Simulation summary

## amorphous InGaZnO4 of low density (4.75 g/cm³), In atom (bonded to 5 O; 2.63 Å from the defect) at interstitial H (charge +1; as a hydroxyl; nearest metals In at 2.6 Å, In at 2.7 Å, Zn at 3.0 Å, Zn at 3.6 Å and Zn at 3.8 Å)
r2SCAN results
remark: such values missed their lab check, which had only other elements; a learned potential made the glass
quadrupole coupling constant C_Q of ¹¹⁵In: 322 MHz
quadrupolar asymmetry: 0.62